crystal & space group & case & method & remark & result \\
\hline
unsupported (101) nanosheet comprising 6 cationic layers of t-Hf0.5Zr0.5O2 (P42/nmc) & - & indexed on a 3.6 × 3.6 × 5.2 Å cell, Hf and Zr in alternate planes, bare, doped with 2 Ga for Hf and 1 O vacancy per 45 Å² cell, dopants in the outermost cation layer & r²SCAN on r²SCAN+rVV10 geometries & not checked against measurements; the doped film is only metastable & ΔE_sol per Ga, β-Ga2O3 → m-HfO2 0.173 eV per Ga; ΔE_vac(doped) − ΔE_vac(undoped) with ΔE_vac taken as dopant-side face minus far face 0.03 eV \\
surface step Rh(CH2CHCH2)(CO)(ads) → Rh(CO)(ads) + CH2CHCH2(ads) on Al/Rh-terminated RhAl(110) with a preadsorbed AlCl coverage of 4.9 nm⁻² & - & 1.01 nm² cell & harmonic transition-state theory on RPBE//rev-vdW-DF2 & - & log10(k_rev/s⁻¹) at 300 °C, per site at unit coverages 4.8 \\
gaseous FeCpEt(CO)2 & - & name: dicarbonyl(cyclopentadienyl)(ethyl)iron & binary-encounter-Bethe (BEB) theory on Hartree-Fock orbitals with an ωB97M-V threshold & not checked against measurements & Maxwellian-averaged ionization rate coefficient at an electron temperature of 2 eV 7.8e-16 m³/s; Maxwellian-averaged ionization rate coefficient at an electron temperature of 3 eV 5.1e-15 m³/s; Maxwellian-averaged ionization rate coefficient at an electron temperature of 5 eV 2.9e-14 m³/s; Maxwellian-averaged ionization rate coefficient at an electron temperature of 10 eV 1.5e-13 m³/s \\
hydroxylated (101) face of α-cristobalite SiO2 with 4.9 OH nm⁻² present as single silanols & - & band of the O-H stretch of weakly hydrogen-bonded OH bonded to Hf and Si (one mode per cell) at the reacting site after the step B-O-H* + HfCl4 → B-O-HfCl3* + HCl (earlier: BCl3 binds at O-H and loses Cl as HCl, then H2O replaces the grafted group's Cl with OH, releasing HCl (twice)), 1.6 nm² cell & rev-vdW-DF2 & the product may have lower forms & average bond length for the stretching mode 0.985 Å \\
the transition state of the gas-phase silylation WH2Cp2 + SiHCl3 → WH(SiCl3)Cp2 + H2 & - & singlet path & ωB97X-D3(BJ) & - & imaginary frequency magnitude 493 cm⁻¹; length of the additional H-Si bond between the two reactants 1.96 Å; bond order (Mayer) of the additional H···Si bonding interaction between the reactants 0.22; Hirshfeld charge of the first reactant fragment 0.23 e \\
the reaction RhCl(CO)2* + H* → Rh(CO)2* + HCl* on Rh(211) precovered with 11.2 H per nm² & - & 1.07 nm² cell & harmonic transition-state theory on rev-vdW-DF2 & this method missed its lab check on clean surfaces' barriers; the barrier may be too low, as DFT didn't follow the whole path; DFT didn't follow the whole path; may be too fast, as any rise to the separated fragments isn't counted & lg(k_f/s⁻¹) at 200 °C, site-normalised, unit coverages 0.1; lg(k_f/s⁻¹) at 300 °C, site-normalised, unit coverages 2.7; lg(k_f/s⁻¹) at 400 °C, site-normalised, unit coverages 4.5 \\
monoclinic HfO2 & - & (Si_Hf–W_Hf) defect complex, net spin 0 μB at charge +2 and 1 μB at charge +1 & DD-r²SCAN & from an extrapolated curve; such barriers missed their lab check, and real ones can be far lower & electron capture barrier E_b (classical, CCD, initial charge state q = +2) 1.21 eV \\
Ge_i in a-SiBCN:H (8% H) & - & mean over cells' lowest sites & HSE06 on r²SCAN geometries & not checked against measurements; the glass is a bond-switching model; the guest binds to a flaw of the glass in some cells; a charge between them is left out, as it didn't stay on the guest & E(+2/0) - E_VBM 1.19 eV \\
diffusion of the pair of substitutional Cr and a vacancy on Ni sites along the Σ3 (111)[1-10] symmetric tilt grain boundary in CsCl-type NiAl & - & - & r2SCAN & not checked against measurements; a path might leave an antisite behind; a lower path may exist & migration barrier along [1-10] 2.52 eV; migration barrier along [11-2] 2.52 eV; lowest-direction migration energy relative to bulk -0.39 eV; migration barrier in the easiest direction minus the bulk's, plus the segregation energy -0.91 eV \\
the aqueous cleavage of the Si-H bond of Si(OH)3-H by HF2⁻ with NH4⁺ & - & 3 further explicit waters, etchant at 1 mol/L, its parts already together, associative path & PBE0-D3(BJ)/SMD//B3LYP-D4 & this method missed its lab check & activation free energy at 25 °C (largest rise from the reactants or any earlier minimum) 56.7 kJ mol⁻¹; log10 of the Eyring rate constant per bond (s⁻¹) at 25 °C and 1 M preassociated etchant 2.9 \\
transition state in the aqueous cleavage of the Si-Si bond of SiH3-SiH3 (a cluster model of silicon) by water & - & no further explicit waters, etchant at 1 mol/L, direct path with no adduct; at this point: Si-O forms, Si-Si breaks and H transfer & B3LYP-D4/C-PCM & - & interatomic distance r(Si-Si) for the bond to the departing group 2.988 Å; imaginary frequency magnitude 309 cm⁻¹; Si···O distance for the bond being formed 1.804 Å; forming bond–leaving group bond angle 76 degrees \\
W substituting for Ti at the (131) twin boundary in C54 TiSi2 & - & 2.74 solute atoms per nm², with a the shortest axis and c the longest & r²SCAN + Landauer transport & this method missed its lab check on pure metals' clean boundaries; the solute hardly binds there; the solute's site lies off the boundary plane; may not be converged & RA_doped − RA_clean 0.64 fΩ m²; specific resistance (resistance × area) 2.58 fΩ m²; average probability of electron reflection 61.7 %; Landauer–Büttiker conductance per unit area 0.2390 ×10¹⁵ S/m² \\
a 2-atom Fe cluster on Ti(0001) & - & lowest flat-lying form & PBEsol & the program warned about an electronic state; the slab's magnetism may be an artefact; its magnetic state differs between methods & shortest intracluster Fe–Fe distance 2.50 Å; shortest bond length to surface Ti 2.12 Å; Hirshfeld net spin population N↑ − N↓ of the cluster 1.5 μB; cluster adhesion energy referenced to the unrelaxed gas-phase cluster in its supported shape (positive means bound) 8.34 eV \\
hexagonal BN & - & (Be_B–v_N) defect complex, at the measured lattice, charge -1, spin 1/2, about C2v symmetry, nucleus: B with 3 N at 1.43 to 1.44 Å, 2.47 Å from the atom with the most spin & HSE06 & in a test radical the isotropic part was over 25% off the all-electron value & principal ¹¹B hyperfine coupling constant of smallest magnitude 0.35 MHz; principal ¹¹B hyperfine coupling constant with the second-largest absolute value 1.58 MHz; ¹¹B principal hyperfine component A_zz (largest in magnitude) 11.2 MHz; core-polarization correction to the ¹¹B Fermi-contact hyperfine coupling -5.77 MHz \\
Zr(NMe2)4 adsorbed on β-Si3N4(0001) with 6.0 OH and 6.0 NH per nm² & - & coverage 0.67 per nm², intact & rev-vdW-DF2//r²SCAN+rVV10 & not checked against measurements; the surface is metastable, as it has a lower form; at best metastable, as a reacted form is lower in r2SCAN+rVV10 & binding energy to the surface (negative if bound) -0.91 eV \\
WN & Pm-3m, #221 & diffusion of interstitial Nb & optB86b-vdW on r²SCAN geometries & not checked against measurements; a lower path may be missing & migration energy along [001] 6.80 eV; upper bound on the 3D migration barrier 7.46 eV; highest saddle-point energy along the Nb diffusion path relative to bulk Nb 5.83 eV \\
SiH4* dissociation to SiH3* + H* on I/Mo(321) with 6.3 I atoms/nm² & - & 1.11 nm² cell & harmonic transition-state theory on optB88-vdW//rev-vdW-DF2 & the same calculation in rev-vdW-DF2 missed its lab check on clean surfaces' barriers & log10(k_rev/s⁻¹) at 300 °C, per site at unit coverages 4.9; log10 of the unblocked reaction probability per gas-surface encounter at 300 °C (no blocking by the layer) 0.0 \\
dissociation of surface-bound cyclo[CH(SiH2)CHCHCHCH] into cyclo[CH(SiH)CHCHCHCH]* and H* on Mo5Si3(110) terminated by Si & - & - & rev-vdW-DF2 & - & transition-state Si–H bond length for the bond being broken 2.33 Å; imaginary frequency of the transition state (magnitude, rigid slab) 87 cm⁻¹; net QTAIM charge on the adsorbate in the transition state -1.27 e; zero-point energy contribution to the forward activation barrier -0.05 eV \\
one O-for-Si substitution 0.5 Å deep in tetragonal WSi2(112) with Si termination & - & O relaxes off the site & rev-vdW-DF2 & - & d_min(O–W) 2.11 Å \\
amorphous CaMgSi2O6 & - & reaction Mg-O + NH3 → Mg-NH2 + H-O of one molecule with one Mg-O bond, at one 1.99 Å bond picked as typical, with the attacked Mg bonded to 5 O, and the leaving O to 1 Si, 1 Mg and 1 Ca at angles of 101° and 114° to the bond, before the molecule comes & r²SCAN+rVV10 & a learned potential made the glass & Bader charge on the attacked Mg atom 1.69 e; AIM charge on the departing oxygen atom -1.61 e \\
diamond cubic Si & Fd-3m & Pt on Si's site next to S on Si's site, net spin 0 μB at charge +2 and 1 μB at charge +1 & HISS & this method missed its lab check & E(+2/+1) - E_VBM 0.40 eV; E_CBM - E(+2/+1) 1.02 eV \\
beta-Ga2O3 & C2/m, #12 & Fe_Ga, octahedral Ga site, charge +1, 2 unpaired electrons, no free-carrier scattering, 1e20 defects/cm³, averaged over directions & HSE06 (partly with r²SCAN force constants) + T-matrix and Boltzmann transport & the same calculation in r2SCAN missed its lab check on dopants that give free carriers; the defect's scattering is probably a little low; leaves out scattering by the defect's spin or reorientation; the change in the bonds probably reaches beyond the atoms calculated; probably a little high, from the phonon mesh & reduction in lattice thermal conductivity at room temperature 4.8 %; defect-induced thermal resistivity at room temperature 3.1 m K/kW \\
V_O near the interfaces of a HfO2/SiO2 bilayer on Si(001) & - & 1.8 Å into the amorphous HfO2 from interface 3, the second interface of SiO2 with HfO2, at a site bonded to 3 Hf & HISS & one site in one model; a lower structure may be missing; the same calculation in HSE06 missed its lab check & Fermi energy relative to the Si VBM at which charge states +2 and +1 are equally stable 1.02 eV \\
one F atom replacing one O atom in amorphous In-Ga-Zn oxide (In:Ga:Zn atomic ratio 3:2:1) & - & at an O site originally bonded to Ga at 1.86 Å, Ga at 1.95 Å, In at 2.15 Å & HSE06 (relaxed in HSE06) & a learned potential made the glass; not checked against measurements; one site in one model; a lower form exists; includes a lasting rearrangement of the glass & Fermi level, counted upwards from the conduction band minimum, at which the ion takes two electrons and parts into a neutral O vacancy and a distant ion (charge +1) 0.87 eV \\
the gas-phase dissociative electron attachment e⁻ + GeMe3(NHMe) → GeMe2(NHMe) + CH3⁻ & - & - & CCSD(T)//ωB97X-D3(BJ) & not checked against measurements & 0 K thermochemical limit for the reaction 3.30 eV \\
electron-induced heterolysis of gas-phase Cr(C6H6) into the Cr anion and the C6H6 cation & - & - & r²SCAN-D4//ωB97X-D3(BJ) & not checked against measurements & 0 K thermochemical limit for the reaction 8.96 eV \\
S adatom on Zr(0001) & - & - & PBEsol & the same calculation in r2SCAN+rVV10 missed its lab check on barriers & hopping diffusion barrier E_hop along the lowest-barrier direction 0.122 eV \\
bare InP(110) surface & - & etch step *InCl + Cl2(g) → *InCl-Cl + Cl (on 1 P), where Cl is shared with In (Cl2 splitting its Cl-Cl bond; once the site has reacted with 1 Cl2), 1.47 nm² cell & r²SCAN+rVV10 & not checked against measurements & adsorption energy before reaction (negative if bound) -0.79 eV; energy change from the separated reactants to the product -2.48 eV \\
bare m-ZrO2(-111) surface & - & surface O atom (bonded to 2 Zr, and to Hf of the adsorbate; 0.1 Å above the adsorbate-free surface's top heavy atom) beside the adsorbed product of the step Hf(NMe2)3* → Hf(NMe2)2* + NMe2* (earlier: Hf(NMe2)4 dissociates at its bond to NMe2), coverage 0.75 per nm² & PBEsol ΔSCF on r²SCAN+rVV10 geometries & its lab check passed, but had no case like this; the product may have lower forms & BE(O 1s) relative to E_vac of the surface prior to adsorption (single-line experimental calibration) 535.35 eV; ΔBE(O 1s) vs. the substrate peak 0.02 eV \\
amorphous 2:1:3 indium-gallium-zinc oxide & - & O atom (bonded to 2 In and 1 Ga; 3.14 Å from the defect) at interstitial H (charge +1; as a hydroxyl; nearest metals In at 2.5 Å, In at 2.7 Å, In at 2.8 Å, Zn at 2.9 Å and Zn at 3.1 Å) & HSE06 on r²SCAN geometries & such values missed their lab check; a learned potential made the glass & ¹⁷O quadrupole coupling C_Q (eQV_zz/h) 5.75 MHz \\
bixbyite In2O3 & - & Se_O, net spin 0 μB at charge +4 and 1 μB at charge +3 & DD-r²SCAN & it has rearranged away from the named sites; one charge is never the lowest (negative U); such values missed their lab check & lattice relaxation energy in charge state +4, starting from the relaxed structure of charge state +3 2.18 eV; Huang–Rhys S of the final charge state +4 after a vertical transition at the geometry of charge state +3 59; 1D effective phonon energy ħΩ, charge +4, +4/+3 CCD 35 meV; 1D effective phonon energy ħΩ, charge +3, +4/+3 CCD 23 meV \\
B1 MgO & - & (F_O–v_Mg) defect complex, charge +1, spin 1, about Cs symmetry, nucleus: O with 5 Mg at 2.04 to 2.08 Å, 3.04 Å from the atom with the most spin, mean of 2 alike & HSE06 & HSE06, which gave the structure, may spread the hole too far & isotropic ¹⁷O HFCC -6.36 MHz; anisotropic part b of the ¹⁷O hyperfine interaction (A∥ = a_iso + 2b) -8.55 MHz; ¹⁷O NQCC -1.39 MHz; quadrupole asymmetry parameter 0.53; spin density integrated over the atom's Voronoi cell 0.114 electrons; spin-up minus spin-down s occupation in the atom's PAW sphere 0.003 electrons \\